{"compound": "monoclinic HfO2", "space_group": "P21/c", "system": "vacancy of Hf, net spin 0 μB at charge 0 and 1 μB at charge -1", "method": "r²SCAN", "remark": "a lower electronic state was found; the carrier changes its orbital on the way; one vibration describes it poorly; the host also self-traps holes; such barriers missed their lab check, and real ones can be far lower", "classical thermal barrier for hole capture from the 1D configuration-coordinate model, starting charge state -1 [eV]": 0.10}
{"compound": "gallium mononitride (GaN)", "system": "Nb substitutional on Ga, total magnetization (μB): 1 for q = +1, 2 for q = 0", "method": "r²SCAN", "remark": "one charge would lose its carrier to a band; such barriers missed their lab check, and real ones can be far lower", "electron capture barrier Eb (classical, CCD, initial charge state q = +1) [eV]": 0.23}
{"compound": "4H-SiC", "space_group": "P63mc", "system": "vacancy of C next to a vacancy of Si, on the hexagonal site of Si and the quasi-cubic site of C, net spin 1 μB at charge +1 and 2 μB at charge 0", "method": "HSE", "remark": "the spin is unsure; may be a broken-symmetry spin state; such barriers missed their lab check, and real ones can be far lower", "classical thermal barrier for hole capture from the 1D configuration-coordinate model, starting charge state 0 [eV]": 0.58, "Marcus barrier for valence-band hole capture by the 0 charge state [eV]": 0.55}
{"compound": "alpha-quartz silicon(IV) oxide", "space_group": "P3221", "system": "Zr substitutional on Si, total magnetization (μB): 0 for q = 0, 1 for q = -1", "method": "r²SCAN", "remark": "the same atoms are lower as another defect; from an extrapolated curve; such barriers missed their lab check, and real ones can be far lower", "electron capture barrier Eb (classical, CCD, initial charge state q = 0) [eV]": 0.37, "Marcus barrier for conduction-band electron capture by the 0 charge state [eV]": 0.36}